First-principles data

With DFT (PBEsol), we obtain for copper incorporated on the gold sublattice (CuAu) in tetragonal NiAu₂In (space group P4/mmm, No. 123) (1 in 16) a ΔE_sub of 0.07 eV.
With rMS-RPBEl, we obtain for Au substituting for Pd (13-fold site) in Pd8SnAs2 (space group P-1) (1 in 24) (remark: doubtful: it includes the strain energy of another functional's geometry) a ΔE_sub of 0.41 eV.
Calculations on tungsten incorporated on the manganese sublattice (WMn) in rhombohedral MnGa₄ (space group R3̄m, No. 166) (1 in 6) with HSE06 hybrid DFT (remark: doubtful: it includes the strain energy of another functional's geometry) yield a ΔE_sub of -0.24 eV.
Calculations on Bi substituting for Sb in tetradymite-type Sb2SeTe2 (space group R-3m) (1 in 14) with PET-OMat-S+D3(BJ) (machine-learned potential) yield a ΔE_sub of -0.26 eV.
Calculations on iodine incorporated on the tellurium sublattice (ITe) in rhombohedral AgInSeTe (space group R3m, No. 160) (1 in 7) with HSE06 hybrid DFT yield a ΔE_sub of -0.49 eV.
Calculations on I substituting for Te (6-fold site) in GeAs2Te4 (space group R-3m) (1 in 16) with vdW-DF2 (remark: doubtful: it includes the strain energy of another functional's geometry) yield a ΔE_sub of -0.72 eV.
Calculations on tin incorporated on the aluminum sublattice (SnAl) (next to 12 Al) in cubic NiAl₇ (space group Fm3̄m, No. 225) (1 in 28) with DFT-LDA (remark: doubtful: it includes the strain energy of another functional's geometry) yield a ΔE_sub of 1.28 eV.
With r²SCAN+rVV10, we obtain for zinc incorporated on the aluminum sublattice (ZnAl) (site 1 of 3) in trigonal Pd₁₃Al₉ (space group P3̄m1, No. 164) (1 in 18) (remark: doubtful: it includes the strain energy of another functional's geometry) a ΔE_sub of 0.66 eV.
Calculations on cobalt incorporated on the silicon sublattice (CoSi) in chalcopyrite MgSiAs₂ (1 in 10) with DFT (PBEsol) (remark: doubtful) yield a ΔE_sub of 1.81 eV.
Calculations on aluminum incorporated on the tin sublattice (AlSn) in tetragonal Pd₉NiSn₂ (space group P4/mmm, No. 123) (1 in 4) with MACE-MPA-0 (machine-learned potential) yield a ΔE_sub of -0.40 eV.
Calculations on copper incorporated on the cobalt sublattice (CuCo) in cubic Co₄B₆O₁₃ (space group I4̄3m, No. 217) (1 in 8) with DFT (PBEsol) (remark: not the ground state) yield a ΔE_sub of 0.07 eV.
Calculations on sodium incorporated on the indium sublattice (NaIn) in damiaoite (PtIn₂) (1 in 16) with DFT (PBEsol) (remark: doubtful) yield a ΔE_sub of 0.59 eV.
Calculations on sodium incorporated on the silicon sublattice (NaSi) (site 2 of 2) in 4H-SiC (1 in 16) with DFT (PBEsol) yield a ΔE_sub of 6.75 eV.
Calculations on Pb substituting for Co in Ta2Co (space group I4/mcm) (1 in 8) with vdW-DF-cx (remark: doubtful: it includes the strain energy of another functional's geometry) yield a ΔE_sub of 3.54 eV.
Calculations on Ge substituting for Ga in LaZn5Ga2 (space group Immm) (1 in 8) with PET-OMAD-S (machine-learned potential) yield a ΔE_sub of 0.13 eV.
With PET-MAD-S 1.6 (machine-learned potential), we obtain for titanium incorporated on the hafnium sublattice (TiHf) (11-fold site) in hexagonal Hf₂Ge (space group P6̄2m, No. 189) (1 in 18) a ΔE_sub of 0.32 eV.
Calculations on iridium incorporated on the germanium sublattice (IrGe) in tetragonal Hf₃Ge₂ (space group P4/mbm, No. 127) (1 in 12) with DFT-LDA (remark: doubtful: it includes the strain energy of another functional's geometry) yield a ΔE_sub of 0.63 eV.
With r2SCAN meta-GGA, we obtain for sodium incorporated on the indium sublattice (NaIn) (7-fold site) in cubic Pd₃In₇ (space group Im3̄m, No. 229) (1 in 28) a ΔE_sub of 0.64 eV.
Calculations on silver incorporated on the germanium sublattice (AgGe) in α-cristobalite GeO₂ (1 in 8) with r²SCAN+rVV10 (remark: doubtful: it includes the strain energy of another functional's geometry) yield a ΔE_sub of 8.23 eV.
With r2SCAN meta-GGA, we obtain for copper incorporated on the silver sublattice (CuAg) (site 2 of 4) in monoclinic Ag₄HgGe₂S₇ (space group Cc, No. 9) (1 in 8) a ΔE_sub of -0.27 eV.
With r2SCAN meta-GGA, we obtain for mercury incorporated on the copper sublattice (HgCu) in orthorhombic CaCu₂O₄ (space group Pmna, No. 53) (1 in 8) (remark: doubtful: two programs disagree under PBEsol) a ΔE_sub of 2.12 eV.
Calculations on Zr substituting for Mo (next to 3 Se and 3 Te) in Mo2Se3Te (space group P3m1) (1 in 8) with r²SCAN+rVV10 (remark: doubtful: it includes the strain energy of another functional's geometry) yield a ΔE_sub of -0.76 eV.
With HSE06 hybrid DFT, we obtain for Sb substituting for Ge (next to 4 Ge) in GeSi2 (space group P-3m1) (1 in 16) (remark: doubtful: it includes the strain energy of another functional's geometry) a ΔE_sub of 1.18 eV.
Calculations on titanium incorporated on the zinc sublattice (TiZn) in stannite-type Cu₂ZnGeTe₄ (1 in 4) with DFT (PBEsol) yield a ΔE_sub of 0.17 eV.
Calculations on arsenic incorporated on the phosphorus sublattice (AsP) (site 3 of 3) in monoclinic In₇NP₆ (space group Cm, No. 8) (1 in 12) with DFT (PBEsol) yield a ΔE_sub of 0.07 eV.
With TM, we obtain for antimony incorporated on the tantalum sublattice (SbTa) (next to 6 N) in orthorhombic Ta₂Nb₄CN₅ (space group Pmm2, No. 25) (1 in 8) (remark: doubtful: it includes the strain energy of another functional's geometry) a ΔE_sub of 5.15 eV.
Calculations on lithium incorporated on the copper sublattice (LiCu) in hexagonal ZrAuCu (space group P6̄m2, No. 187) (1 in 12) with PET-OMat-S (machine-learned potential) yield a ΔE_sub of 0.02 eV.
Calculations on copper incorporated on the molybdenum sublattice (CuMo) (12-fold site) in tetragonal Mo₃B₂ (space group P4/mbm, No. 127) (1 in 18) with WC (remark: doubtful: it includes the strain energy of another functional's geometry) yield a ΔE_sub of 0.24 eV.
With r²SCAN+SOC, we obtain for gold incorporated on the silver sublattice (AuAg) (13-fold site) in tetragonal Ag₄CuIn (space group P4/mmm, No. 123) (1 in 16) (remark: doubtful: it includes the strain energy of another functional's geometry) a ΔE_sub of -0.37 eV.
With HSE06 hybrid DFT, we obtain for arsenic incorporated on the germanium sublattice (AsGe) (next to 4 Ni, 4 Pd and 1 Ti) in tetragonal TiPdNi₂Ge₂ (space group P4mm, No. 99) (1 in 8) (remark: doubtful: it includes the strain energy of another functional's geometry) a ΔE_sub of -0.60 eV.
Calculations on lutetium incorporated on the yttrium sublattice (LuY) (14-fold site) in tetragonal La₂Y₂O (space group P4/mmm, No. 123) (1 in 12) with DFT (PBEsol) yield a ΔE_sub of 0.06 eV.
Calculations on As substituting for Zn in ZnO (space group F-43m) (1 in 16) with r²SCAN+rVV10 (remark: doubtful: it includes the strain energy of another functional's geometry) yield a ΔE_sub of 3.76 eV.